When Ti4SiSn in C2/m is calculated with r2SCAN meta-GGA, the mean distance from the Si site to its 12 nearest neighbours is 2.853 Å.

When Hf2Ti2GeSi in P4mm is calculated with HSE06 hybrid DFT (remark: without LO-TO splitting), the top optical phonon is 364 cm-1.

We ran DFT (PBEsol) on AlGa2N2P in Imm2 and found that its volume is 13.7 Å³/atom.

When CaZrGeO5 in C2/c is calculated with DFT-LDA (remark: doubtful: it includes the strain energy of another functional's geometry), the energy of formation is -3.06 eV/atom.

We ran r2SCAN+SOC on Al5Ru in Pmmm and found that its density of states within about 0.2 eV of the Fermi level is 0.371 states/eV per atom.

We ran HSE12s on SnCd2SiAs4 in I-42m and found that its shear modulus (Hill average) is 30.91 GPa, its Young's modulus (Hill average) is 79.57 GPa, its elastic constant C11 is 85.77 GPa, its elastic constant C12 is 49.66 GPa, its elastic constant C13 is 47.97 GPa and its elastic constant C33 is 98.95 GPa.

When KRhTe2 in P-3m1 is calculated with DFT (PBEsol) (remark: doubtful), the static permittivity is 17.1.

We ran HISS on Zn4Pd2La3Ca in C2 and found that its computed band gap is 0.00 eV.

When SnHgCs2Te4 in I-42m is calculated with DFT (PBEsol), the density is 5.973 g/cm³, the mean distance to the nearest neighbour is 3.037 Å, the lattice constant a is 9.016 Å, the lattice constant c is 7.493 Å and the mean distance from the Cs site to its 10 nearest neighbours is 3.827 Å.

When Rh2Lu2Sb in Immm is calculated with DFT (PBEsol), the bulk modulus is 129 GPa.

When Fe5As in Cmmm is calculated with HSE06 hybrid DFT (remark: doubtful: it relaxed to a cell whose proportions differ from the given one's by over 8%), the volume is 13.1 Å³/atom.

When Fr2AsP2 in Fmmm is calculated with HSE06 hybrid DFT, the lattice constant a is 9.863 Å, the lattice constant b is 10.39 Å, the lattice constant c is 15.55 Å, the density is 4.859 g/cm³, the mean distance to the nearest neighbour is 2.823 Å and the mean distance from As to its 2 nearest neighbours is 2.273 Å.

When L21 InAu2Ce is calculated with HSE06 hybrid DFT, the density of states within about 0.2 eV of the Fermi level is 0.323 states/eV per atom, the spin polarisation near the Fermi level is -3.69 % and the largest spin moment on one atom is 0.957 μB.

When LiO in P-62m (+2% axial strain in the [1-100] direction) is calculated with DFT (PBEsol), the lowest optical phonon at the zone centre (negative if imaginary) is 104.5 cm⁻¹, the mean lattice thermal conductivity at 300 K is 6.090 W/(m K), the lattice thermal conductivity across the c axis at 300 K is 5.290 W/(m K), the lattice thermal conductivity along the c axis at 300 K is 7.688 W/(m K) and the mean lattice thermal conductivity at 300 K with a single isotope of each element is 6.111 W/(m K).

When SiCl3 in R-3 (external pressure of 6 GPa) is calculated with r2SCAN+D3(BJ), the lowest optical phonon at the zone centre (negative if imaginary) is 65.21 cm⁻¹.

We ran PBEsol+DMFT on Ruddlesden-Popper Fe2Sr3O6 (shear strain of +1.5% between the [001] and [110] directions) (remark: not the ground state) and found that its largest lasting moment of a d shell in the paramagnet is 4.626 μB and its largest instantaneous moment of a d shell is 4.660 μB.